First-principles data

compound, symmetry, case, experiment, theory, enthalpy of formation [eV/atom]
TlTa4Sb11O32, "P1, #1", -, -, r2SCAN, -1.91
CsInF3, Fm-3m, -, -, r2SCAN+rVV10, -2.77
BaAg2Se2, "I4/mmm, #139", -, -, r2SCAN+rVV10, -1.04
cubic perovskite SrTaO3, -, -, -, r2SCAN, -3.12
lanthanum tungsten nitride, "P-1, #2", no spin, -, r2SCAN, -1.16
NaRh3O6, "Cmcm, #63", -, -, r2SCAN, -1.05
Mg8Cd15Zn8PtO32, "C2/m, #12", -, -, r2SCANh, -1.67
pyrochlore cadmium pyroantimonate, -, -, -, r2SCAN, -1.55
HfIr5Ga2, "P4/mmm, #123", -, -, r2SCAN, -0.65
Sr2MgO2Br2, "I4/mmm, #139", -, -, r2SCAN+rVV10, -2.77
Gd2O(CO3)2, "P321, #150", -, -, HSE06, -2.41
RaAg2GeS4, I222, -, -, r2SCAN+rVV10, -0.91
inverse perovskite Ca3SnO, -, -, -, r2SCANh, -1.81
SnGe3, P-4m2, -, -, r2SCAN, 0.05
potassium pentafluorotellurate, "P4/nmm, #129", -, -, r2SCAN, -2.57
PdPtAg, P-3m1, -, -, r2SCAN, -0.03
CsBa20O20, "P1, #1", -, -, r2SCAN+rVV10, -2.72
LiZnGa3As4, "I222, #23", -, -, HSEsol, -0.45
CuGa2O3(OH), "Pmn21, #31", -, -, r2SCAN+D4, -1.64
LaRhO3, R-3c, no spin, -, HSE06, -2.28
Ba4Tb8Rh12Ir11, P2/m, -, -, r2SCAN, -0.64
Mg15BeSi16As32, P-4, -, -, r2SCANh, -0.42
Fe2VSi, "Ama2, #40", -, -, r2SCAN, -0.24
Ni10Pt9H2, R-3m, -, -, r2SCAN, -0.08
Cu3Zn2TaO6, "C2/m, #12", -, -, r2SCAN, -1.59
Cu2Sc2O5, "Pna21, #33", -, -, r2SCAN, -2.44
BaYThSnNS, P4/nmm, -, -, r2SCAN+rVV10, -1.66
vanadium sesquioxide, "P2/c, #13", -, V2O3 (R-3c): formation enthalpy = -290 kcal/mol (298 K), r2SCAN, -2.57
Cu4HfW3O16, "P1, #1", -, -, r2SCAN, -1.81
ScB3O6, "P63/m, #176", -, -, r2SCAN, -2.85
Sc3Hf4N8, "C2/m, #12", -, -, r2SCAN, -1.96
CuHg8Cd7O16, "C2/m, #12", -, -, HSE06, -0.65